First-principles data

Task: estimate the ωB97M-V/SMD//B3LYP-D4 result for the wet-etch reaction in which liquid water breaks the Si-Si bond of silicon modeled as a SiF3-SiH2OH cluster (pure water, 3 explicit water molecules added, via the associative pathway) (remark: this method missed its lab check; the change with temperature is unreliable).
Answer: Gibbs free energy of activation ΔG‡ at 80 °C for the greatest climb from the reactants or any previously reached minimum 92.5 kJ/mol, common logarithm of the transition-state theory (TST) rate per bond per second in pure water at 80 °C -0.8, Gibbs free energy of activation ΔG‡ at 160 °C for the greatest climb from the reactants or any previously reached minimum 105.6 kJ/mol and common logarithm of the transition-state theory (TST) rate per bond per second in pure water at 160 °C 0.2

Q: What does ωB97M-V/SMD//B3LYP-D4 give for aqueous Si-N bond scission in Si(NH2)F2-NHSiH3 (a cluster representing silicon nitride) by H3PO4 in the presence of H3O⁺ (with 3 extra water molecules treated explicitly, 1 mol L⁻¹ preassembled etchant, via an associative pathway) (remark: this method missed its lab check; the change with temperature is unreliable; probably overstates the barrier, as another protonated group would leave first; ωB97M-V's Si-N barriers are far below those from measured etch rates)?
A: The Gibbs free energy of activation ΔG‡ at 80 °C for the greatest climb from the reactants or any previously reached minimum is 53.7 kJ/mol, the lg(k/s⁻¹) per bond from Eyring theory at 80 °C and c(preassociated etchant) = 1 mol/L is 4.9, the Gibbs free energy of activation ΔG‡ at 160 °C for the greatest climb from the reactants or any previously reached minimum is 55.2 kJ/mol and the lg(k/s⁻¹) per bond from Eyring theory at 160 °C and c(preassociated etchant) = 1 mol/L is 6.3.

Q: What does ωB97M-V/SMD//B3LYP-D4 give for the aqueous oxidation of the Si-Si bond of Si(AsH2)(SiH3)(OH)-SiH3 (a cluster model of silicon with arsenic) by H2O2 (extra explicit H2O: 3, etchant: 1 mol/L, reaction type: multistep oxidation) (remark: this method missed its lab check; the change with temperature is unreliable)?
A: The Gibbs free energy of activation ΔG‡ at 80 °C for the greatest climb from the reactants or any previously reached minimum is 103.6 kJ/mol and the common logarithm of the transition-state theory (TST) rate per bond per second in 1 molar etchant at 80 °C is -2.4.

Task: estimate the ωB97M-V/SMD//B3LYP-D4 result for the aqueous cleavage of the Si-C bond of SiF3-CH2F (a cluster model of a low-k film, as made or after a plasma) by water (3 further explicit waters, in pure water, associative path) (remark: this method missed its lab check; the change with temperature is unreliable).
Answer: Gibbs free energy of activation ΔG‡ at 80 °C for the greatest climb from the reactants or any previously reached minimum 139.4 kJ/mol, common logarithm of the transition-state theory (TST) rate per bond per second in pure water at 80 °C -7.8, Gibbs free energy of activation ΔG‡ at 160 °C for the greatest climb from the reactants or any previously reached minimum 152.9 kJ/mol and common logarithm of the transition-state theory (TST) rate per bond per second in pure water at 160 °C -5.5